Simulation summary

Within DFT (r2SCAN), CsNaGeF6 (Pbcm) is found to have a strongest infrared line of 603 cm-1, a strongest infrared line's intensity of 287 km/mol, a total infrared intensity of 1657 km/mol and a highest polar longitudinal frequency of 648 cm-1.